Computed values

When rubidium nickel tribromide(10-10) (P6₃/mmc, no. 194) (film 12.5 angstroms in thickness) is calculated with DFT-r2SCAN (remark: not the ground state), the largest local magnetic moment (spin contribution) is 1.549 Bohr magnetons.
We ran SG4 on TiSiGe (Pm, no. 6) (remark: doubtful: the average over energy may be far from the value at the Fermi level itself, and can even change the other way) and found that its near-Fermi-level density of states (DOS, window half-width ≈ 0.4 eV) is 0.316 states/eV per atom.
When ScMoC₂(11-20) (P6₃/mmc, no. 194) (film 7.8 angstroms in thickness) is calculated with DFT-r2SCAN, the mean nearest-neighbour distance is 2.015 Å, the film thickness (nucleus to nucleus) is 6.288 Å and the minimum interatomic distance is 1.524 Å.
We ran DFT-PBEsol on ordered MgS₀.₈Se₀.₂(100) (I4/mmm, no. 139) (film 3.7 angstroms in thickness) and found that its ionization potential is 5.1 eV.
When Sc₂Rh₅B₂Si (P4/mbm, no. 127) is calculated with DFT-r2SCAN, the length of lattice vector a is 9.107 Å and the c lattice constant is 3.104 Å.
We ran WC on Co₄Cu (P-6m2, no. 187) and found that its near-Fermi-level density of states (DOS, window half-width ≈ 0.4 eV) is 0.979 states/eV per atom, its DOS spin polarization near EF is -42.48 % and its largest local magnetic moment (spin contribution) is 1.561 Bohr magnetons.
When the Al_Ni defect (site 2 of 2) in TiWNi₂Si₂ (P2₁/m, no. 11) (on 1 of 8 sublattice sites) is calculated with DFT-HSE06, the energy of substitution is 0.9 eV.
We ran DFT-HSE06 on the V_Nb⁰ defect in Nb₂Ru (I4/mmm, no. 139) (ruthenium-rich, 27 atoms/cell) (remark: doubtful: it includes the strain energy of another functional's geometry) and found that its E_form is 1.8 eV.
When the V_Ge⁰ defect (5-fold site) in La₃Pt₄Ge₄ (Immm, no. 71) (33-atom cell, chemical potentials of the pure elements) is calculated with DFT-r2SCAN, the E_form is 2.2 eV.
When the V_Se⁰ defect (site 5 of 5) in Hf₃Sn₂Se₅Te₅ (P1, no. 1) (30-atom supercell) is calculated with r²SCAN+D3(BJ), the near-Fermi-level density of states (DOS, window half-width ≈ 0.4 eV) is 0.300 states/eV per atom.
When the W_Ti defect (site 2 of 2) in Ti₂Ir₂Co₂ZnGa (P-4m2, no. 115) (on 1 of 8 sublattice sites) is calculated with DFT-r2SCAN, the near-Fermi-level density of states (DOS, window half-width ≈ 0.4 eV) is 0.347 states/eV per atom, the DOS spin polarization near EF is 60.95 %, the total magnetization of the cell is 6.38 Bohr magnetons and the largest local magnetic moment (spin contribution) is 1.269 Bohr magnetons.
When the (101) surface of B11 TiAg (P4/nmm) (10.8 Å film) is calculated with HISS, the theoretical band gap is 0.0 eV.
We ran r²SCAN+SOC on BaSrZnAl(11-20) (R3m, no. 160) (film 6.7 angstroms in thickness) and found that its work function Φ is 2.8 eV.
When Ta₆Ag₃Au (Amm2, no. 38) is calculated with DFT-r2SCAN, the near-Fermi-level density of states (DOS, window half-width ≈ 0.4 eV) is 0.559 states/eV per atom, the G_VRH is 70.50 GPa, the isotropic Young's modulus in the Voigt–Reuss–Hill (VRH) scheme is 187.4 GPa, the mixing energy relative to Ta₃Ag₂ and Ta₃Au₂ in the I4/mmm structure is -6.720 meV atom⁻¹, the ν_VRH is 0.329 and the vL (polycrystal) is 4.262 km/s.
We ran DFT-HSE06 on SrPb₂Te₂Se (C2, no. 5) and found that its hole conductivity effective mass (directional harmonic mean) is 0.246 m_0 and its mixing energy relative to SrPb₂Te₃ and SrPb₂Se₃ in the Immm structure is 15.12 meV atom⁻¹.
We ran DFT-HSE06 on Y substituting for Ba (8-fold site) in Ba3Zn2Sn2 (C2/m) (1 in 12) and found that its near-Fermi-level density of states (DOS, window half-width ≈ 0.4 eV) is 0.490 states/eV per atom.